First-principles data

Crystal	Symmetry	Method	Remark	Highest-frequency Γ mode without LO–TO splitting [1/cm]
monoclinic SrAgBiSe3	P2_1/m	PBEsol	without LO-TO splitting	161
cubic TiNbWAl	F-43m	PET-OMat-S (machine-learned potential)	without LO-TO splitting	313